DFT results

We ran PBEsol on Sb substituting for As in GaAlNAs [P3m1] (1 in 9) and found that its lattice constant a is 3.580 Å, its lattice constant c is 6.037 Å, its mean distance from the doped site to its 4 nearest neighbours is 2.541 Å and its change in volume per atom is 1.609 %.

When C substituting for N (next to 3 V) in Al3V3N8 [P-6] (6.25% C) is calculated with PBEsol (remark: doubtful), the spin polarisation near the Fermi level is -2.69 %, the net spin moment of the cell is 0.364 μB and the largest spin moment on one atom is 0.133 μB.

When the (010) surface plane of orthorhombic GaAl2Sb3 [Imm2] (6.5 Å film) is calculated with r2SCAN, the ionization energy is 4.97 eV.

We ran LAK on rhombohedral LiFe6Si2Ge2 [R3m] and found that its density of states within about 0.4 eV of the Fermi level is 0.367 states/eV per atom, its spin polarisation near the Fermi level is -13.86 % and its largest spin moment on one atom is 2.528 μB.

When a neutral F vacancy in rutile ZnF2 [P42/mnm] (24-atom cell) is calculated with r2SCAN, the computed widest gap near the Fermi level is 3.221 eV and the computed gap between filled and empty levels is 0.000 eV. In the lab, undoped ZnF2 (P42/mnm) shows a band gap of 7.0 eV.

We ran PBEsol on a substitutional lead impurity at the scandium site in rhombohedral ScBiO3 [R3c] (1 in 6) and found that its substitution energy is 7.54 eV.

When the (110) surface plane of CuAu-type NiPt (3.8 Å film) is calculated with PBE, the density of states within about 0.2 eV of the Fermi level is 1.548 states/eV per atom, the spin polarisation near the Fermi level is -61.12 % and the largest spin moment on one atom is 0.863 μB.

When a substitutional copper impurity at the nickel site in monoclinic CoNiB2 [C2/m] (1 in 6) is calculated with PBEsol, the lattice constant a is 7.238 Å, the lattice constant b is 2.878 Å, the lattice constant c is 5.963 Å, the mean distance from the doped site to its 7 nearest neighbours is 2.178 Å and the change in volume per atom is 0.729 %.

We ran PET-MAD-S 1.6 (machine-learned potential) on the (100) surface plane of tetragonal YTeF [P4/nmm] (6.1 Å film) and found that its surface energy is 0.73 J/m2.

We ran r²SCAN+rVV10 on rhombohedral ordered InTe0.5Se0.5 [R3m] and found that its mean electron effective mass is 0.08 m_e.

When the (11-20) surface plane of rhombohedral AlInO3 [R3c] (10.4 Å film) is calculated with PBE+D3(BJ), the ionization energy is 6.73 eV.

When a (110) surface slab of InAs (about 11 Å thick, with Sb for the outermost As) is calculated with HSE06, the ionization energy is 4.84 eV.